We ran AM05 on an Al-for-Zn substitution in pyrite-type zinc dioxide (1 in 16) and found that its total magnetic moment per cell is 0.999 μ_B and its largest on-site spin moment is 0.056 μ_B.
We ran r2SCAN+rVV10 on an I-for-Se substitution (next to 3 Cr and 1 Mn) in rhombohedral Mn₂Cr₃AlSe₈ [#166] (1 in 16) and found that its total magnetic moment per cell is 38.93 μ_B and its largest on-site spin moment is 4.391 μ_B.
When an Al-for-Ge substitution in trigonal Sr₃Ga₃Ge₂TaO₁₄ [#150] (1 in 4) is calculated with TM, the total magnetic moment per cell is 1 μ_B and the largest on-site spin moment is 0.367 μ_B.
When an In-for-Sn substitution in cubic Mg₄HfSnO₈ [#216] (1 in 4) is calculated with DFT-PBEsol, the total magnetic moment per cell is 1 μ_B and the largest on-site spin moment is 0.119 μ_B.